Computed values

Crystal; Symmetry; Case; Theory; Remark; Work function [eV]; expt.
CrPSe4; C2/m; two-dimensional crystal, 1 layer; DFT (LDA); -; 5.2; -
CuIr(11-20) slab; P-6m2; 8.0 Å film; DFT-PBEsol; -; 4.7; -
Au2La; -; film, in (110) orientation,, about 8 Å thick, with Zn for the outermost Au; DFT-PBEsol; -; 3.3; -
Sn3CuAu2(10-10) slab; P-3m1; 3.7 Å film; DFT-r2SCAN; -; 4.5; -
CoFe5(010) slab; Cmmm; 6.0 Å film; DFT-PBEsol; -; 5.0; -
Sb2STe2; -; zinc replacing antimony (5-fold site) in a sheet, 1 in 12; DFT-PBE; doubtful; 5.3; -
Pt2S2SeTe; P3m1; two-dimensional crystal, 2 layers; DFT-PBE; doubtful; 5.3; -
hexagonal VSi2(0001) slab; -; 10.5 Å film; DFT-PBEsol; -; 4.2; VSi2 (P6222): work function 3.2 eV (298 K)
SnNiAg2; -; film, in (100) orientation,, about 9 Å thick (on the ordered crystal's own axes), with Co for the outermost Ni; DFT-PBEsol; -; 4.6; -
CrNiTe2; -; (11-20) film, about 8 Å thick; DFT-r2SCAN; doubtful; 4.7; -
TaScB2(100) slab; Pmn21; 9.4 Å film; DFT-PBEsol; -; 3.7; -
InTe; -; film, in (110) orientation,, about 13 Å thick; DFT (LDA); -; 4.6; -
FePCl(100) slab; Pmn21; 6.6 Å film; DFT-PBE; doubtful; 5.7; -
CaBaSi4(110) slab; C2221; 13.0 Å film; DFT-PBEsol; -; 2.8; -
ZrBr; R-3m; two-dimensional crystal, 1 layer; DFT-PBEsol; doubtful; 3.5; -
AuCoMg4Li2(11-20) slab; R-3m; 6.8 Å film; WC; -; 3.4; -
YP(001) slab; Fm-3m; 8.4 Å film; DFT (LDA); -; 4.1; -
AlFeCo2(110) slab; P4/mmm; 8.1 Å film; DFT-PBE; -; 4.8; -
CoB; -; film, in (010) orientation,, about 11 Å thick, with Al for the outermost B; DFT-PBE; -; 2.9; -
Ti3CN2(001) slab; Immm; 4.5 Å film; DFT-PBE; -; 3.2; -
Hf; -; film, in (10-10) orientation,, about 11 Å thick, with W for the outermost Hf; DFT-PBEsol; -; 4.7; -
Co(111) slab; Fm-3m; 16.2 Å film; DFT (LDA); -; 5.4; Co (fcc, Fm-3m): work function 5 eV
SnZr3S8; P-3m1; two-dimensional crystal, 2 layers; PBE+D3(BJ); -; 6.5; -
NiAl5; P2/m; (001) surface, 12.9 Å film; DFT-PBEsol; doubtful: the cells may differ in a second way, such as a distortion that only some of them made, so their differences needn't come from the stated change; 4.1; -